Computed values

At the GFN1-xTB (tight binding) level, B4PN3 in No. 44 (remark: doubtful: the cell and its end members may not have kept one structure) shows a mixing enthalpy with respect to Fmm2 BN and Fmm2 BP of 241.1 meV/atom.

At the M06-SX level, B2PN in No. 38 (remark: doubtful: it includes the strain energy of another functional's geometry) shows a mixing enthalpy with respect to Fmm2 BN and Fmm2 BP of 440.6 meV/atom.